Simulation summary

According to LDA+U, KMnVF₆ (P312) (ε_biax = -2% in the (0001) plane) has a maximum atom-resolved spin moment of 4.654 Bohr magnetons.
According to TPSSh, MnAt2 (C2/m) has a maximum atom-resolved spin moment of 4.470 Bohr magnetons.
According to WC, C₄H₁₄Cl₂CoN₂O₆ (P2₁/c) has a maximum atom-resolved spin moment of 2.476 Bohr magnetons.
At the HSEsol level, an atomically thin sheet of TiCl₃ shows a maximum atom-resolved spin moment of 0.919 Bohr magnetons.
According to HISS, CrPtF6 (P-1) (spins alternating (001) planes) has a maximum atom-resolved spin moment of 2.562 Bohr magnetons.
At the vdW-DF2 level, NiTiO3 (R3) shows a maximum atom-resolved spin moment of 1.522 Bohr magnetons. Measurements on NiTiO3 (trigonal, R-3) find an ordered moment of 2.2 μB (for Ni, 4.2 K).
At the HSE06+D3(BJ) level, MnRhO4 (P21) (remark: doubtful) shows a maximum atom-resolved spin moment of 3.138 Bohr magnetons.
According to HSE12s, GdSbO₄ (P2/c) has a maximum atom-resolved spin moment of 6.947 Bohr magnetons.
According to r2SCAN+rVV10, C₄H₁₂Br₄FeP (F4̄3m) (ε_biax = +2% in the (001) plane) has a maximum atom-resolved spin moment of 3.863 Bohr magnetons.
At the HSE06 hybrid DFT level, Eu₄Sb₂O (I4/mmm) (ε_biax = +1.6% in the (001) plane) shows a maximum atom-resolved spin moment of 6.733 Bohr magnetons.
According to HISS, ZnCdMnNbO₆ (P1) (ferromagnetic (100) planes stacked antiferromagnetically) has a maximum atom-resolved spin moment of 3.466 Bohr magnetons and an E − E_FM (FM-initialized reference) of -0.21 meV per Mn atom.
At the HSE06 hybrid DFT level, Ta₂TiVO₈ (Cmmm) shows a maximum atom-resolved spin moment of 2.313 Bohr magnetons.
At the r2SCAN meta-GGA level, YTiF6 (Fm-3m) (+1% biaxial strain in the (110) plane, other dimensions held) shows a maximum atom-resolved spin moment of 0.906 Bohr magnetons.
At the HSE06 hybrid DFT level, NbVF₆ (I4/mmm) (+2% (110) biaxial strain, out-of-plane dimension fixed) shows a maximum atom-resolved spin moment of 2.646 Bohr magnetons.
According to HSE12s, MnVSe3 (P21/m) (+1.5% biaxial strain in the (001) plane) has a maximum atom-resolved spin moment of 4.257 Bohr magnetons.
According to AM05, AgMnZnAsTe4 (I-4) (on the lattice of AgLiMnAsTe4) has a maximum atom-resolved spin moment of 4.118 Bohr magnetons.